Simulation summary

single Mo adatom on a free monolayer of MoS2, with one top S in 16 missing, unreacted with the surface
functional: rev-vdW-DF2
remark: the same calculation in r2SCAN+rVV10 missed its lab check
energy required to remove the adatom from the surface to vacuum as a free atom: 4.23 eV

O vacancy near the interface of a Hf0.5Zr0.5O2 and SiO2 bilayer on Si(001), Hf0.5Zr0.5O2 outermost, 3.7 Å into the amorphous Hf0.5Zr0.5O2 from interface 3, the second interface of SiO2 with Hf0.5Zr0.5O2, at a site bonded to 2 Hf + 1 Zr
functional: hybrid DFT (HSE06)
remark: one site in one model; shallow levels aren't counted; a lower structure may be missing
ground-state charge state in the p-type limit (EF at the Si VBM): 2 e
defect charge state with the Fermi level at the Si conduction band edge: 0.00 e

O(2×1)/Mo(110) with threefold-hollow adsorption at θ_O = 0.5, O atom (bonded to C) of intact adsorbed tricarbonyl(1,3-cyclohexadiene)ruthenium, 0.89 nm⁻² coverage
functional: PBEsol ΔSCF on r2SCAN+rVV10 geometries
remark: not checked against measurements; at best metastable, as a reacted form is lower
core-level O 1s binding-energy shift (relative to O bonded to C in gaseous Ru(chd)(CO)3, after adding the adsorbate-free surface's work function): -1.10 eV

thermal ALD of MoSi2 on Si-terminated tetragonal MoSi2(112) from MoH2Cp2, then SiHCl3, then H2, doses: 10 Pa for 2 s then 100 Pa for 10 s then 100 Pa for 10 s, with 5 s purges
functional: a mean-field microkinetic model on optB88-vdW//rev-vdW-DF2 (worse than guessing on published processes)
remark: this model missed its lab check; growth from the precursor alone may be false; the model has no sink for the precursor's carbon, so any that stays limits growth; no growth of MoSi2, with solid SiC favoured; that may be false, as this functional puts deposition too far uphill
net Mo atom uptake per ALD cycle at 400 °C: 0.00 atoms/nm²
net Si atom uptake per ALD cycle at 400 °C: 0.00 atoms/nm²

bare W(110), tetrakis(dimethylamido)hafnium adsorbed on a full inhibitor layer of acetic acid (bound by AcOH → C2H3O2* + ½ H2; 7.4 per nm²), less one molecule per cell,, 1.48 nm² cell
functional: transition-state theory on optB88-vdW//r2SCAN+rVV10
remark: not checked against measurements; with estimated vibrations
log10 k_des (k_des in s⁻¹) for desorption of the intact molecule at 150 °C: 12.0

amorphous 2:3:1 indium-gallium-zinc oxide, O atom (bonded to 1 In and 2 Ga at 1.86 to 2.21 Å), non-defective cell, melt-quench realization 1
functional: HSE06 on r2SCAN geometries
remark: such values missed their lab check; a learned potential made the glass
¹⁷O quadrupole coupling constant (C_Q): 5.31 MHz

isolated slab with 2 metal-atom layers built from bulk ferroelectric Pca21 HfO2 in the (111) orientation, polar along c, added OH⁻/H⁺ ion pairs at 1 per 45 Å² cell, anion on the positive face and cation on the negative
functional: r2SCAN+rVV10
remark: not checked against measurements
percentage change from bulk in the separation of cation layers 1 and 2 (labelled from the positively polarised face): 0.0 %

MoO2Br2 + HI → MoO2BrI + HBr (gas-phase protonolysis)
functional: ωB97X-D3(BJ)
entropy of the singlet transition state relative to the separated reactants at 298 K and 1 bar: -145.4 J/(mol K)
zero-point energy correction to the activation enthalpy from separated reactants (singlet pathway): -2.9 kJ/mol

BH(SiH3) + H channel of gas-phase BH2(SiH3) dissociation
functional: PBE0-D3(BJ)//ωB97X-D3(BJ)
remark: not checked against measurements
BDE at 0 K: 4.14 eV

polar Pca2₁ phase of Hf0.5Zr0.5O2 with 6.25 cat.% Ge, (001) layer under equibiaxial strain of -2%, one Hf15Zr15Ge2O64 special quasi-random cell, domain-wall-free switching with interchange of spacer and polar sublayers
functional: DFT (r2SCAN)
remark: not checked against measurements
switching barrier Eb: 40.4 meV per formula unit
energy difference between the reversed and initial states at fixed dopant positions: 0.4 meV per formula unit
spontaneous polarisation along c, taken as half the switched charge: 49.9 μC/cm2

amorphous SiO2 with a surface OH density of 4.1 nm⁻², band of the twist of CH2 bonded to two C (one mode per cell) at the reacting site after the step O-H* + Si(nPr)(OMe)3 → O-Si(nPr)(OMe)2* + MeOH, A_cell = 1.5 nm²
functional: r2SCAN+rVV10
remark: not checked against measurements; one small patch, and a learned potential made the glass; the product may have lower forms
IR intensity per cell from the dynamic dipole normal to the surface: 0.6 km/mol

Si(100)-(2×1), with one H on each dimer atom, band of the antisymmetric Al-C stretch of CH3 bonded to Al (mixed with the rock of CH3 bonded to Al; one mode per cell) at the reacting site after the step Si-H* + AlMe3 → Si-AlMe2* + CH4, 1.2 nm² cell
functional: DFT (PBEsol)
remark: the product may have lower forms
vibrational frequency in the harmonic approximation: 683 cm-1

the reaction H2* + O* → OH* + H* on Ru(0001) precovered with 7.9 O per nm², 1.02 nm² cell
functional: RPBE//rev-vdW-DF2
energy barrier measured from the isolated adsorbed reactants: 0.76 eV
ETS − E(separately adsorbed products): 0.93 eV
ETS(covered) − ETS(clean), both relative to the gas phase: 0.75 eV

polar orthorhombic (Pca21) HfO2 with Sr on 3.12% of the cation sites and compensating vacancies on 1.56% of the O sites, stress-free, one quasi-random Hf31SrO63 cell
functional: r2SCAN+rVV10
mean qB(Sr): 1.59 e
mean qB(Hf): 2.73 e
mean qB(O): -1.37 e

InGaZnO4 in a low-density amorphous state at 5.24 g/cm³, O atom (neighbours Ga at 1.82 Å (which has 4 O), Zn at 1.92 Å (4 O), Zn at 1.98 Å (3 O); 2.96 Å from the defect) at interstitial H (charge -1; as H on metal; nearest metals Zn at 1.6 Å, Zn at 1.7 Å, Ga at 2.7 Å, Zn at 3.1 Å and In at 3.1 Å)
functional: LAK on r2SCAN geometries
remark: such values missed their lab check; a learned potential made the glass; usually not the lowest form at this charge
¹⁷O quadrupole coupling constant (C_Q): 3.51 MHz
electric-field-gradient (EFG) asymmetry η: 0.68

metal–ferroelectric–metal stack (P4mm BaTiO3 (001) film, RuAl (001) electrodes with Ru termination, short-circuited), 17 cation planes thick, ending in TiO2, CsCl-type RuAl strained to fit the film, abrupt single-domain model, at the interface that the polarization points toward
functional: r2SCAN+rVV10
remark: not checked against measurements; the electrode is strained by up to 5.9%
height of the first electrode layer above the film's outermost cations: 1.94 Å
out-of-plane buckling of the electrode's atomic layer adjacent to the film: 0.00 Å
area-normalized Bader charge of the adjacent half-electrode: 0.64 e/nm²
mean O Bader charge (outermost O sites of the film): -1.19 e
maximum height of the film's O atoms above its outermost cation plane: -0.11 Å

amorphous In-Ga-Zn oxide (In:Ga:Zn = 2:1:3), Zn atom (bonded to 4 O; 3.79 Å from the defect) at interstitial H (charge -1; as H on metal; nearest metals Ga at 1.7 Å, Zn at 2.0 Å, Zn at 2.4 Å, Zn at 2.8 Å and Zn at 3.2 Å)
functional: LAK on r2SCAN geometries
remark: such values missed their lab check; a learned potential made the glass; usually not the lowest form at this charge
C_Q(⁶⁷Zn): 29.7 MHz

gaseous InH2(AsH3), name: (arsine)dihydridoindium
functional: ωB97X-D3(BJ)
In–H interatomic distance (central atom to ligand): 1.744 Å
distance between In and As: 2.806 Å
As–In–H interatomic angle: 95 °
angle between two In–H bonds: 121 °

shorted MIM capacitor with a wurtzite AlN(0001) dielectric and Pd(111) electrodes, film thickness 8 cation planes, face-centered cubic palladium strained in-plane to match the film, atomically sharp interfaces, single-domain state
functional: PBEsol on r2SCAN+rVV10 geometries
remark: not checked against measurements
out-of-plane electric field in the film (negative when opposite to the polarization): -2.0 MV/cm

dissociation of adsorbed CCN into adsorbed C2 and N on the Al/Co-terminated CoAl(110) surface
functional: harmonic transition-state theory on rev-vdW-DF2
remark: this method missed its lab check on barriers; the program warned about an electronic state
log10 of the site-normalized backward rate constant in s⁻¹ at unit coverages, 300 °C: -2.3

isolated Ru_ad on Cu(100) with a 1/4 ML C adlayer
functional: transition-state theory on PBEsol
remark: not checked against measurements; the adatom is metastable, as it's lower once it enters or rearranges the surface; the added element's arrangement is assumed; the prefactor is assumed, and may be tenfold off
single-path hopping rate in the most favourable direction at 25 °C: 310000 s⁻¹
single-path hopping rate in the most favourable direction at 100 °C: 1.1e+07 s⁻¹
single-path hopping rate in the most favourable direction at 250 °C: 7.5e+08 s⁻¹
single-path hopping rate in the most favourable direction at 400 °C: 8.2e+09 s⁻¹

aqueous conversion of [La(NH2OH)(H2O)7]³⁺ (dodecahedral, singlet, ligand bound by 1 O on N, protonated at amine N) to [La(NH2OH)(H2O)7]³⁺ (square antiprismatic, singlet, ligand bound by 1 amine N, protonated at O on N), ligand, in any protonation state: hydroxylamine
functional: LC-ωPBE-D3(BJ)/SMD//B3LYP-D4 with no outer waters
remark: not checked against measurements
change in standard Gibbs free energy at 25 °C: 11.8 kJ/mol

ZnS in F-43m, anti-phase boundary on the (110) plane, after lateral rigid-body translation from the ideal structure, 2% in-plane biaxial tensile strain, fault spacing 30 Å
functional: DFT (r2SCAN)
remark: not checked against measurements
theoretical reference band gap, defect-free bulk: 2.458 eV

Al3Sc in Pm-3m, C atoms dispersed at random in the lattice interstices, mean over directions with stationary atoms, 2.9 defects for every 100 sites of the host lattice
functional: r2SCAN + Kubo-Greenwood on PBEsol geometries
remark: not checked against measurements
residual resistivity ρ0: 30.8 μΩ cm
specific residual resistivity of the defects ρ0/c: 11 μΩ cm per % of sites